DFT results

O added to a threefold-coordinated C atom (bonded to three Si) near the interface of SiO2 with the polar surfaces of 4H-SiC, at a depth of 0.9 Å in 4H-SiC, measured from interface 2 between its C face (000-1) and SiO2
functional: TASK
remark: one site in one model; a lower structure may be missing; the passivant also bonds to other atoms; the same calculation in HSE06 missed its lab check
trap energy ET − EV for the 0/-1 transition, with EV of 4H-SiC: 1.72 eV